Calculated properties

Compound, Case, Theory, Remark, Initial-state chemical shift of the Zn 1s binding energy from its mean in the defect-free film [eV], Initial-state zinc 1s core-electron binding energy minus that of the same atom without the defect [eV]
amorphous Ga-Zn oxide (Ga:Zn = 1:5), "Zn atom (bonded to 4 O; 3.38 Å from the defect) at interstitial H (charge +1; as a hydroxyl; nearest metals Zn at 2.4 Å, Zn at 2.5 Å, Zn at 2.6 Å, Zn at 2.8 Å and Zn at 2.8 Å)", r²SCAN, "not checked against measurements; a learned potential made the glass; without the cell's charged background, about 0.2 eV higher per unit of positive charge; with the core hole its sign may differ", 0.18, -0.04